## GaSiTe (R3̄m, rhombohedral)
G0W0 from r2SCAN (with r2SCAN's spin-orbit coupling added) results
calculated lowest direct G₀W₀ quasiparticle gap including SOC: 1.84 eV
calculated difference between the direct and fundamental band gaps (G0W0+SOC): 0.45 eV

## CaAl₂P₂ (P6₃/mmc, hexagonal)
G0W0 from r2SCAN results
calculated lowest direct G₀W₀ quasiparticle gap including SOC: 2.72 eV
calculated difference between the direct and fundamental band gaps (G0W0+SOC): 1.49 eV

## pyrochlore LHO
G0W0 from r2SCAN (with r2SCAN's spin-orbit coupling added) results
calculated lowest direct G₀W₀ quasiparticle gap including SOC: 6.40 eV
calculated difference between the direct and fundamental band gaps (G0W0+SOC): 0.00 eV

## Sc₃GaO₆ (Ia3̄, cubic)
G0W0 from r2SCAN (with r2SCAN's spin-orbit coupling added) results
calculated lowest direct G₀W₀ quasiparticle gap including SOC: 4.97 eV
calculated difference between the direct and fundamental band gaps (G0W0+SOC): 0.00 eV

## Sr₅(AsO₄)₃F (P6₃/m, hexagonal)
G0W0 from r2SCAN (with r2SCAN's spin-orbit coupling added) results
calculated lowest direct G₀W₀ quasiparticle gap including SOC: 7.40 eV
calculated difference between the direct and fundamental band gaps (G0W0+SOC): 0.04 eV

## PZN (Pb₃ZnNb₂O₉) (Cm, monoclinic)
G0W0 from r2SCAN (with r2SCAN's spin-orbit coupling added) results
calculated lowest direct G₀W₀ quasiparticle gap including SOC: 3.98 eV
calculated difference between the direct and fundamental band gaps (G0W0+SOC): 0.23 eV

## ScAlO3 perovskite (Pnma)
G0W0 from r2SCAN results
calculated lowest direct G₀W₀ quasiparticle gap including SOC: 7.85 eV
calculated difference between the direct and fundamental band gaps (G0W0+SOC): 0.15 eV

## CdSn3Ta2O9 (Cm)
G0W0 from r2SCAN (with r2SCAN's spin-orbit coupling added) results
calculated lowest direct G₀W₀ quasiparticle gap including SOC: 3.72 eV
calculated difference between the direct and fundamental band gaps (G0W0+SOC): 0.02 eV